Computed values

| crystal | symmetry | case | functional | remark | result |
|---|---|---|---|---|---|
| cubic CsPbCl3 | Pm-3m | - | DFT-LDA | - | hole mass (harmonic mean over directions) 0.122 m_e |
| ordered Ge1.5Si1.5N4 | R-3m | - | revPBE | - | hole mass (harmonic mean over directions) 0.651 m_e |
| GeSiN2O | Cm | -1.5% uniaxial strain along [100], other dimensions held | DFT (PBE) | doubtful | hole mass (harmonic mean over directions) 3.284 m_e |
| zhangpeishanite (BaFCl) | - | at 1 GPa | DFT (PBE) | - | hole mass (harmonic mean over directions) 1.493 m_e |
| Mg4SnSiO8 | F-43m | - | DFT (PBEsol) | doubtful | hole mass (harmonic mean over directions) 3.323 m_e |
| HfGeSi2O8 | Imm2 | +1% (001) biaxial strain | AM05 | - | hole mass (harmonic mean over directions) 1.620 m_e |
| ordered FeGa1.5Al1.5 | P2/m | +1.5% biaxial (001) strain at constant perpendicular cell length | DFT (PBE) | doubtful | hole mass (harmonic mean over directions) 1.204 m_e; energy relative to the unstrained cell 5.239 meV/atom |
| Pb6SSe2Te3 | C2 | +2.4% biaxial strain in the (100) plane | DFT (PBE) | - | hole mass (harmonic mean over directions) 0.175 m_e; energy relative to the unstrained cell 4.799 meV/atom; mean in-plane stress, positive in tension 0.976 GPa |
| MgZn7O8 | Pm | -1.5% uniaxial strain along [001] | DFT (PBE) | - | hole mass (harmonic mean over directions) 0.557 m_e; energy relative to the unstrained cell 1.007 meV/atom; uniaxial stress, positive in tension -1.742 GPa |
| ordered Ge0.25Sn0.75O2 | C2/m | - | PBE+D3 | - | hole mass (harmonic mean over directions) 1.486 m_e |
| ordered SnS0.5Se0.5 | Amm2 | - | rVV10 | doubtful | hole mass (harmonic mean over directions) 0.135 m_e |
| ordered Ga0.25Al0.75N | P3m1 | - | revPBE+D3(BJ) | - | hole mass (harmonic mean over directions) 0.729 m_e |
| delafossite AgTaN2 | R-3m | - | mBJ | - | hole mass (harmonic mean over directions) 0.427 m_e |
| In2AlP2As | Imm2 | ε_[010] = -2%, uniaxial | DFT (PBE) | - | hole mass (harmonic mean over directions) 0.196 m_e; energy relative to the unstrained cell 3.009 meV/atom; uniaxial stress, positive in tension -1.906 GPa |
| Sr2TiSnO6 (strontium titanium tin oxide) | Pmm2 | at 7.5 GPa | DFT (PBEsol) | doubtful | hole mass (harmonic mean over directions) 1.076 m_e |
| ScTaO4 | Pc | - | DFT-LDA | - | hole mass (harmonic mean over directions) 3.289 m_e |
| Ge2Bi2STe4 | Cm | - | DFT (PBE) | doubtful: the gap is so narrow that the bands may be inverted | hole mass (harmonic mean over directions) 0.329 m_e |
| Si2P2O | Cmc2_1 | -1% (001) biaxial strain | TPSS | - | hole mass (harmonic mean over directions) 0.781 m_e |
| MnPO3 | C2/m | - | LDA+U | doubtful | hole mass (harmonic mean over directions) 3.324 m_e |
| Sn3S5Se | P3m1 | -2.25% biaxial (0001) strain at constant perpendicular cell length | DFT-LDA | - | hole mass (harmonic mean over directions) 0.525 m_e; energy relative to the unstrained cell 12.70 meV/atom; mean in-plane stress, positive in tension -4.337 GPa |
| Cd2Zn2SSe3 | Pm | - | r2SCAN meta-GGA | - | hole mass (harmonic mean over directions) 0.350 m_e |
| PbCdSSe | P3m1 | - | r2SCAN meta-GGA | - | hole mass (harmonic mean over directions) 0.540 m_e |
| laffittite (AgHgAsS3) | - | +1% biaxial (001) strain at constant perpendicular cell length | DFT (PBE) | - | hole mass (harmonic mean over directions) 1.236 m_e; energy relative to the unstrained cell 0.914 meV/atom; mean in-plane stress, positive in tension 0.820 GPa |
| LuAlO3 (lutetium aluminum oxide) | P6_3/mmc | - | SCAN | - | hole mass (harmonic mean over directions) 1.195 m_e |